Formula	Symmetry	System	Theory	Result
Al2S3	R-3c	-3% biaxial strain in the (0001) plane	PET-MAD-S 1.6 (machine-learned potential)	strain energy 23.26 meV atom⁻¹; direction-averaged in-plane stress σip (positive for tension) -7.436 GPa
Sn2GeSi	P-4m2	+1% uniaxial strain along [110]	LAK	strain energy 0.681 meV atom⁻¹; stress along the uniaxial loading direction (positive for tension) 0.747 GPa